Simulation summary

- Pd12AlSb3 in P4/mmm, #123: DFT (r2SCAN) interband part of Im ε(ω) at a photon energy of 3 eV 12, interband part of Im ε(ω) at a photon energy of 5 eV 6.6
- La8P3S5 in R-3m: r2SCAN+rVV10 interband part of Im ε(ω) at a photon energy of 0.5 eV 5.7, interband part of Im ε(ω) at a photon energy of 0.75 eV 1.5, interband part of Im ε(ω) at a photon energy of 1 eV 0.58, interband part of Im ε(ω) at a photon energy of 1.25 eV 0.46, interband part of Im ε(ω) at a photon energy of 1.5 eV 0.43, interband part of Im ε(ω) at a photon energy of 2 eV 0.87
- Y8P4S3 in C2/m, #12: DFT (r2SCAN) interband part of Im ε(ω) at a photon energy of 3 eV 5.2, interband part of Im ε(ω) at a photon energy of 5 eV 6.8
- Mg5Pd4Sn in P4/mmm: DFT (r2SCAN) interband part of Im ε(ω) at a photon energy of 3 eV 5.9, interband part of Im ε(ω) at a photon energy of 5 eV 4.0
- LaAg in Pnma: DFT (r2SCAN) interband part of Im ε(ω) at a photon energy of 0.5 eV 74, interband part of Im ε(ω) at a photon energy of 0.75 eV 57, interband part of Im ε(ω) at a photon energy of 1 eV 43, interband part of Im ε(ω) at a photon energy of 1.25 eV 35, interband part of Im ε(ω) at a photon energy of 1.5 eV 23, interband part of Im ε(ω) at a photon energy of 2 eV 11
- CaPdBi in F-43m, #216: r2SCAN+rVV10 interband part of Im ε(ω) at a photon energy of 0.5 eV 5.2, interband part of Im ε(ω) at a photon energy of 0.75 eV 14, interband part of Im ε(ω) at a photon energy of 1 eV 15, interband part of Im ε(ω) at a photon energy of 1.25 eV 5.6, interband part of Im ε(ω) at a photon energy of 1.5 eV 3.1, interband part of Im ε(ω) at a photon energy of 2 eV 1.4
- Mg3Au4Ga in P4/mmm, #123: DFT (r2SCAN) interband part of Im ε(ω) at a photon energy of 0.5 eV 33, interband part of Im ε(ω) at a photon energy of 0.75 eV 43, interband part of Im ε(ω) at a photon energy of 1 eV 45, interband part of Im ε(ω) at a photon energy of 1.25 eV 51, interband part of Im ε(ω) at a photon energy of 1.5 eV 40, interband part of Im ε(ω) at a photon energy of 2 eV 19
- ScTi3 in P6_3/mmc, #194: DFT (r2SCAN) interband part of Im ε(ω) at a photon energy of 0.5 eV 49, interband part of Im ε(ω) at a photon energy of 0.75 eV 45, interband part of Im ε(ω) at a photon energy of 1 eV 34, interband part of Im ε(ω) at a photon energy of 1.25 eV 28, interband part of Im ε(ω) at a photon energy of 1.5 eV 30, interband part of Im ε(ω) at a photon energy of 2 eV 24